Simulation summary

Calculations on a shorted metal-ferroelectric-metal structure of Pca2_1 Hf₀.₅Zr₀.₅O₂(001) with O-terminated RuO₂(100) as top and bottom electrodes (8 cation planes thick, ordered alloy, rutile RuO2 strained to fit the film, abrupt single-domain model, polarization counted from cubic fluorite, with 1/2 O removed and 1/2 F added for each outermost cation at its top interface, polarized toward the top interface) with r2SCAN+rVV10 (remark: not checked against measurements) yield a mean out-of-plane polar cation-anion offset in the bulk of 0.29 Å.
Calculations on a shorted metal-ferroelectric-metal structure of Pca2_1 Hf₀.₅Zr₀.₅O₂(001) with Ta-terminated TaN(111) as top and bottom electrodes (single-domain ordered alloy with 8 cation layers, abrupt contacts to rock-salt TaN strained to the film's lattice, zero of polarization at cubic fluorite, polarized toward the top contact, where 1/2 H is added per outermost cation) with r2SCAN+rVV10 (remark: not checked against measurements) yield a mean out-of-plane polar cation-anion offset in the bulk of 0.29 Å.
With r2SCAN+rVV10, we obtain for a short-circuited Mo(110)/wurtzite Al₀.₆₇Sc₀.₃₃N(0001)/Mo(110) capacitor (8 cation planes thick, ordered alloy with zigzag chains of the rarer cation, bcc Mo strained to fit the film, single domain, with Y in place of all the outermost cations at its top interface, polarized toward the top interface) (remark: not checked against measurements) a mean out-of-plane polar cation-anion offset in the bulk of 0.50 Å.